Simulation summary

Within HISS, wurtzite-stannite Cu$_{2}$HgGeS$_{4}$ is found to have a calculated width of the largest electronic gap close to E$_{F}$ of 1.842 eV and a calculated HOMO-LUMO energy gap ΔE$_{HL}$ of 1.842 eV. When Cu2HgGeS4 (Pmn21) is measured, the band gap is 1.6 eV (high-temperature orthorhombic).